Calculated properties

According to ωB97M-V//ωB97X-D3(BJ), gaseous SiF3(SH) (name: trifluoro(sulfanyl)silane) has a S 3p character of the excess-electron orbital in the fragmented anion of 55 %, a H 1s character of the excess-electron orbital in the fragmented anion of 37 %, a contribution from outside the free atoms' occupied shells to the added electron's orbital in the fragmented anion of 5 % and a r_rms of the excess-electron orbital (fragmented anion) of 1.9 Å.